Computed values

compound; space group; case; theory; remark; result
vacancy of Pt beside an adatom of H in free-standing monolayer 1T-PtSe2; -; -; rev-vdW-DF2; "depends on the cell's size; the same atoms are lower as another defect; such values missed their lab check"; "(0/-) defect level above the top of the valence band 1.27 eV; (0/-) defect level below the bottom of the conduction band 0.04 eV; defect level ε(0/-1) with respect to the vacuum level -4.59 eV"
cubic scandium oxide; -; Re(Sc), Wyckoff 8a site, 6-fold coordinated by O, mean neighbour distance 2.12 Å; HSE06 hybrid DFT; "spin-orbit coupling matters here, and is left out; less sure for a partly filled d or f shell; the host's gap may be too narrow"; "(+/0) defect level above the top of the valence band 4.42 eV; (+/0) defect level below the bottom of the conduction band 1.30 eV"
2H-molybdenum diselenide; -; Mn(Mo); r2SCAN+rVV10 with HSE06 band edges; "less sure for a partly filled d or f shell; a charge may not be stable; this method missed its lab check"; "(-/2-) defect level above the top of the valence band 1.30 eV; (-/2-) defect level below the bottom of the conduction band 0.09 eV"
tausonite (strontium titanate); -; Re(Ti); HSE06 hybrid DFT; "spin-orbit coupling matters here, and is left out; a less sure level; less sure for a partly filled d or f shell; a charge may not be stable; the host's gap is unsure"; "(2+/+) defect level above the top of the valence band 2.29 eV; (2+/+) defect level below the bottom of the conduction band 1.04 eV; (+/0) defect level above the top of the valence band 2.46 eV; (+/0) defect level below the bottom of the conduction band 0.87 eV"
2H-tungsten diselenide; -; Ti(W), N↑ − N↓ equivalent to 0 μB at q = 0 and 1 μB at q = -1; DD-r2SCAN; the spin is unsure; "(0/-) defect level above the top of the valence band 0.22 eV; (0/-) defect level below the bottom of the conduction band 1.22 eV"
Co substitutional at the Zr site of freestanding single-layer 1T-ZrS₂; -; -; HSE06 hybrid DFT; "the defect holds the carrier little better than the perfect sheet does; such values missed their lab check"; "(2+/+) defect level above the top of the valence band -0.16 eV; (2+/+) defect level below the bottom of the conduction band 2.21 eV; defect level ε(+2/+1) with respect to the vacuum level -7.27 eV"
alpha-Al2O3; R-3c; C on Al's site, net spin 1 μB at charge +2 and 0 μB at charge +1; HSE06 hybrid DFT; -; "(2+/+) defect level above the top of the valence band 0.62 eV; (2+/+) defect level below the bottom of the conduction band 7.49 eV"
4H-silicon carbide; -; vanadium on the Si site adjacent to Ga on the Si site, Si(h) and Si(k) sites, total magnetization 0 μ_B (q = 0) and 1 μ_B (q = -1); r2SCAN meta-GGA; this method missed its lab check; "(0/-) defect level above the top of the valence band 1.45 eV; (0/-) defect level below the bottom of the conduction band 1.15 eV"
2H-aluminum nitride; -; Zr(Al)–Sc(Al) pair, minimum-energy configuration at every charge state; r2SCAN meta-GGA; "its two charges lie on unlike sites or axes; not checked against measurements"; "(0/-) defect level above the top of the valence band 4.19 eV; dε(0/-1)/dP, referenced to the VBM 1 meV/GPa; d[E_C − ε(0/-1)]/dP 41 meV/GPa"
hexagonal lanthanum oxide; -; C(O), M_tot = 1 μ_B at q = +5, M_tot = 0 μ_B at q = +4, metastable state at q = +4; HISS; "one charge is never the lowest (negative U); an unsure charge correction; this method missed its lab check"; "(5+/4+) defect level above the top of the valence band 3.02 eV; (5+/4+) defect level below the bottom of the conduction band 2.87 eV"
wurtzite gallium nitride; P6₃mc, No. 186; V(N)–Sn(Ga) pair, minimum-energy configuration at every charge state; r2SCAN meta-GGA; not checked against measurements; "(+/0) defect level above the top of the valence band 2.04 eV; dε(+1/0)/dP, referenced to the VBM -5 meV/GPa; d[E_C − ε(+1/0)]/dP 41 meV/GPa"
monoclinic IGZO (InGaZnO₄); P2/m, No. 10; Fᵢ–Hf(In) pair, cation-ordered model, 6-fold O-coordinated In site, mean neighbour distance 2.19 Å, spin moment 1 μB at charge +1 and 0 μB at charge 0, higher-energy local minimum at charge 0; HISS; this method missed its lab check; "(+/0) defect level above the top of the valence band 1.88 eV; (+/0) defect level below the bottom of the conduction band 2.17 eV"
rhombohedral lanthanum aluminate; -; vanadium on the Al site, N↑ − N↓ equivalent to 0 μB at q = +2 and 1 μB at q = +1; DD-r2SCAN; -; "(2+/+) defect level above the top of the valence band 1.83 eV; (2+/+) defect level below the bottom of the conduction band 4.42 eV"
diamond cubic silicon; Fd3̄m, No. 227; Se(Si)–Ge(Si) pair, N↑ − N↓ equivalent to 1 μB at q = +1 and 0 μB at q = 0; DD-r2SCAN; -; "(+/0) defect level above the top of the valence band 0.88 eV; (+/0) defect level below the bottom of the conduction band 0.27 eV"
tetragonal ordered In₀.₅Al₀.₅P; P4̄m2, No. 115; Cu(Al); HSE06 hybrid DFT; "less sure for a partly filled d or f shell; this method missed its lab check"; "(-/2-) defect level above the top of the valence band 1.05 eV; (-/2-) defect level below the bottom of the conduction band 1.22 eV"
an extra Pd atom in amorphous HfO2; -; mean over cells' lowest sites; HSE06 on r2SCAN geometries; "not checked against measurements; a learned potential made the glass"; "(2+/+) defect level above the top of the valence band 2.26 eV; (+/0) defect level above the top of the valence band 2.73 eV"
Al4Sb3As; P-43m; Sn on Sb's site, an ordered alloy; HSE06 hybrid DFT; "spin-orbit coupling matters here, and is left out; not converged with the cell's size; not checked against measurements"; "(0/-) defect level above the top of the valence band 0.36 eV; (0/-) defect level below the bottom of the conduction band 1.06 eV"
Bi on Mo's site in free-standing monolayer 2H-MoTe2; -; -; dielectric-dependent range-separated hybrid r2SCAN; such values missed their lab check; "(+/0) defect level above the top of the valence band 0.40 eV; (+/0) defect level below the bottom of the conduction band 1.51 eV; defect level ε(+1/0) with respect to the vacuum level -5.00 eV; (0/-) defect level above the top of the valence band 1.06 eV; (0/-) defect level below the bottom of the conduction band 0.85 eV; defect level ε(0/-1) with respect to the vacuum level -4.34 eV"
orthorhombic YF3; Pnma; Br on F's site, on the 4c site with 3 Y + 8 F neighbours at a mean 2.63 Å; HSE06 hybrid DFT; "the carriers may be the host's own; a charge may not be stable; the host's gap may be too narrow"; "(3-/4-) defect level above the top of the valence band 9.74 eV; (3-/4-) defect level below the bottom of the conduction band 0.48 eV"
Ga7AlAs8; F-43m; Rh on Ga's site, an ordered alloy, on the 4a site with 4 As neighbours at a mean 2.46 Å; r2SCAN with HSE06 band edges; "spin-orbit coupling matters here, and is left out; less sure for a partly filled d or f shell"; "(+/0) defect level above the top of the valence band 0.61 eV; (+/0) defect level below the bottom of the conduction band 0.87 eV; (0/-) defect level above the top of the valence band 0.86 eV; (0/-) defect level below the bottom of the conduction band 0.62 eV"
hafnon (hafnium silicate); -; Sn(Hf), N↑ − N↓ equivalent to 1 μB at q = +1 and 0 μB at q = 0; DD-r2SCAN; -; "(+/0) defect level above the top of the valence band 0.76 eV; (+/0) defect level below the bottom of the conduction band 7.83 eV"
oxygen interstitial defect in amorphous In-Ga-Zn oxide of metal composition In:Ga:Zn = 2:3:1; -; site hosting a peroxide anion at net defect charge 0, cation–O distances 2.09 Å (Ga), 2.26 and 2.42 Å (both In) for one atom, 2.18 and 2.28 Å (both In) for the other; HSE06 (relaxed in HSE06); "a learned potential made the glass; not checked against measurements, and a related check on crystals missed; one site in one model; includes a lasting rearrangement of the glass"; (0/2-) defect level above the top of the valence band 1.64 eV
monoclinic hafnium oxide; -; V(O)–Y(Hf) pair, 3-fold Hf-coordinated O site, mean distance 2.08 Å, total magnetic moment 0 μB for q = +1 and 1 μB for q = 0, metastable configuration for q = 0; DD-r2SCAN; -; "(+/0) defect level above the top of the valence band 4.33 eV; (+/0) defect level below the bottom of the conduction band 2.25 eV"
monoclinic ordered Ga₀.₁₂₅Al₀.₈₇₅N; Cm, No. 8; Crᵢ, alloy with ordered site occupancies; DD-RSH-CAM; "a lower state may be missing; less sure for a partly filled d or f shell; this method missed its lab check"; "(0/-) defect level above the top of the valence band 5.38 eV; (0/-) defect level below the bottom of the conduction band 0.61 eV"